Computed values

Calculations on cubic TiRhPtCu (F-43m, cubic) with r2SCAN meta-GGA yield a nearest-neighbour bond length d(Rh–Cu) of 2.62 Å, a nearest-neighbour bond length d(Ti–Pt) of 2.62 Å and a nearest-neighbour bond length d(Ti–Rh) of 2.62 Å. Calculations on tetragonal Y4TiRh5 (P4/mmm, tetragonal) with r2SCAN meta-GGA yield an intraband plasma frequency of 3.86 eV, a v_F,rms of 4.38 ×10⁵ m/s, an electrical resistivity times electron MFP of 15.8 ×10⁻¹⁶ Ω m², a smallest principal plasma frequency of 3.72 eV, an ω_p,max of 4.12 eV and a product of resistivity and electron mean free path along the most favourable axis of 13.2 ×10⁻¹⁶ Ω m².